Calculations on the band of the bend of SiH bonded to three Ru (the lower in wavenumber of 2 such; one mode per cell) at the reacting site after the step SiH3(NiPr2) → SiH3* + NiPr2* on clean (0001) surface of ruthenium (lateral cell size 1.0 nm²) with PBEsol (remark: such values missed their lab check in r2SCAN+rVV10; the product may have lower forms) yield a harmonic normal-mode frequency of 535 cm^-1.
With PBEsol, we obtain for the band of the bend of CH bonded to two C and Ru (mixed with the C-C stretch of CH bonded to two C and Ru; the 4th highest in wavenumber of 6 such; 2 modes per cell) at the reacting site after the step O-H* + RuCpEt(CO)2 → O-Ru(C5H5)(CO)2* + C2H6 on α-cristobalite SiO2(101) with 4.9 single silanols per nm² (1.6 nm² cell) (remark: such values missed their lab check in r2SCAN+rVV10; the product may have lower forms) a harmonic band position averaged over modes with intensities as weights of 996 cm^-1.
With PBEsol, we obtain for the band of the bend of OH bonded to Hf and Si (one mode per cell) at the reacting site before the step O-H* + O-HfCl3* → (O)2HfCl2* + HCl (earlier: HfCl4 binds at O-H and loses Cl as HCl) on Si(100)-(2×1), with one OH and one H on each dimer, and every OH on the same side of the row (1.2 nm² cell) a harmonic normal-mode frequency of 944 cm^-1.
With r2SCAN, we obtain for the Ag$_{Zn}$-Al$_{Zn}$ associate in ZnO (charge 0, C1 symmetry, local vibrational mode: the highest of 8, mainly a stretch of O-Al) (remark: its lab check passed, but had no case like this) a mode frequency (harmonic) of 771 cm^-1 and an ω$_{harm}$ (¹⁶O→¹⁸O, one O at 1.75 Å from defect Al) of 746 cm^-1.
Calculations on the band of the rock of CH3 bonded to N (mixed with the antisymmetric deformation of CH3 bonded to N; the highest in wavenumber of 3 such; 4 modes per cell) at the reacting site after the step Ti(NMe2)4 → Ti(NMe2)3* + NMe2* on clean (111) surface of iridium (lateral cell size 1.0 nm²) with PBEsol (remark: such values missed their lab check in r2SCAN+rVV10; the product may have lower forms) yield a harmonic band position averaged over modes with intensities as weights of 1217 cm^-1.
With PBEsol at r2SCAN's lattice, we obtain for a B$_{i}$ center in c-BN (charge 0, C2v symmetry, local vibrational mode: the 3rd highest of 3) (remark: may lie within the host's longitudinal optical band) a mode frequency (harmonic) of 1328 cm^-1.
With rev-vdW-DF2, we obtain for the band of the O-H stretch of hydrogen-bonded OH bonded to three Al (the highest in wavenumber of 3 such; one mode per cell) at the reacting site after the step O-H* + SiMe3(NMe2) → O-SiMe3* + HNMe2 on hydroxylated α-Al2O3(1-102), with 4.1 terminal OH and 4.1 bridging OH per nm² (1.2 nm² cell) (remark: such values missed their lab check in r2SCAN+rVV10; the product may have lower forms) a harmonic normal-mode frequency of 2752 cm^-1.
With r2SCAN+rVV10, we obtain for the band of the O-H stretch of OH bonded to Al (one mode per cell) on AlN(0001) with 0.75 ML OH and 0.25 ML H$_{2}$O on the top-layer Al atoms (lateral cell size 1.0 nm²) (remark: the slab has an unscreened polarization field; noisy force constants) a harmonic normal-mode frequency of 3796 cm^-1, an anharmonic frequency (Morse estimate) of 3609 cm^-1 and an ω$_{harm}$ (D in place of H) of 2764 cm^-1.
With r2SCAN, we obtain for a N$_{O}$ center in rhombohedral LaAlO$_{3}$ (charge +3, C1 symmetry, local vibrational mode: the 2nd highest of 3 found about its light atoms) (remark: its lab check passed, but had no case like this) a mode frequency (harmonic) of 900 cm^-1, a harmonic LVM frequency (defect nitrogen as ¹⁵N instead of ¹⁴N) of 894 cm^-1 and a harmonic frequency with ¹⁸O substituted for ¹⁶O at a nearby O site of 872 cm^-1.
Calculations on the Zr$_{Ga}$-H$_{i}$ associate in monoclinic Ga$_{2}$O$_{3}$ (charge 0, at a 6-fold site of Ga, Cs symmetry, local vibrational mode: the highest of 3) with PBEsol at r2SCAN's lattice yield a vibrational wavenumber in the harmonic approximation using a cell with 80 sites and a single k point of 1444 cm^-1.
With PBEsol at r2SCAN's lattice, we obtain for the O$_{C}$-Sn$_{C}$ associate in diamond (C) (charge -1, C1 symmetry, local vibrational mode: the only one, mainly a stretch of C-O) a mode frequency (harmonic) of 1501 cm^-1.
With r2SCAN+rVV10, we obtain for the band of the symmetric N-H stretch of hydrogen-bonded NH2 bonded to Hf and Si (one mode per cell) at the reacting site before the step N-HfCl3* + N2H4 → N-HfCl2(NHNH2)* + HCl (earlier: HfCl4 binds at N-H and loses Cl as HCl) on β-Si$_{3}$N$_{4}$(0001) with NH$_{2}$ and NH coverages of 6.0 and 6.0 nm⁻² (lateral cell size 1.5 nm²) (remark: such values missed their lab check in r2SCAN+rVV10) a harmonic normal-mode frequency of 3379 cm^-1 and an ω$_{harm}$ (D in place of H) of 2446 cm^-1.